First-principles data

crystal  symmetry  system  functional  remark  result
CrMo5Ge2  P-4m2  -  PBEsol  -  theoretical band gap 0.0 eV
Ga8PAs4Sb3  Cm  neutral Sb vacancy (site 3 of 3), 32-atom cell, from the pure elements  HSE06  doubtful: it includes the strain energy of another functional's geometry  formation energy E_f 2.8 eV
GeSi₂  P6₃/mmc  Ga dopant on a Ge site (Ga_Ge), 1 in 12  r2SCAN  -  unit-cell parameter a 3.871 Å; cell parameter along the c axis 19.34 Å; avg. dopant–NN distance (4 neighbors) 2.407 Å; volumetric strain based on volume per atom -0.030 %
Sr₂Ni₂As₂N  C2/m  Ge dopant on an As site (Ge_As), 1 in 8  r2SCAN  -  electronic density of states near the Fermi level (within about 0.4 eV) 0.566 states/eV per atom
ordered LaGa₀.₈Al₀.₂  P4/mmm  neutral antisite Ga on the Al sublattice (Ga_Al), 40-atom cell, from the pure elements  PBEsol  -  formation energy E_f -0.4 eV
barium vanadium phosphide (BaV₂P₂)  I4/mmm  As dopant on a P site (As_P), 1 in 10  HSE03  -  electronic density of states near the Fermi level (within about 0.4 eV) 0.532 states/eV per atom
calcium zinc platinum germanide (CaZnPtGe₂)  I4̄m2  -  r2SCAN  -  volume per atom 19 Å3/atom
TiTa2NiSi4  Pmm2  -  N12  -  electronic density of states near the Fermi level (within about 0.4 eV) 0.615 states/eV per atom
yttrium tin sulfide (Y₅SnS₄)  I4/m  -  PBEsol  without LO-TO splitting  ω_max(Γ) 289 cm-1
strontium vanadium oxide (SrV₂O₅)  P2₁/m  neutral vacancy on the vanadium sublattice (v_V), 32-atom cell  TASK  doubtful: the run may have ended in a false, metastable or unconverged electronic or spin state  cell spin magnetic moment 3 μB; largest local spin magnetic moment μ_spin 1.043 μB
beryllium zinc telluride (Be₂ZnTe₃)  Cc  (010)-oriented surface, 12.2 Å film  HISS+SOC  -  theoretical band gap 2.7 eV
GdMnSb₂O₈  P2  -  HSE06  -  net magnetization 0.9 μB per atom
lithium erbium sulfide (LiErS₂)  R3̄m  (112̄0)-oriented surface, 3.9 Å film  HSE06  -  theoretical band gap 4.0 eV
Cd2SSe  R3m  -  r2SCAN+D3(BJ)-ATM  -  theoretical largest spacing between adjacent energy levels near the Fermi level 1.094 eV; theoretical energy gap between occupied and unoccupied states 1.094 eV
Cd₂Zn₃SSe₄  C2  -  HSE06  -  theoretical largest spacing between adjacent energy levels near the Fermi level 2.041 eV; theoretical energy gap between occupied and unoccupied states 2.041 eV
Cu2HgSiS2Se2  Fmm2  -  HSE06  -  theoretical E_g^dir 1.343 eV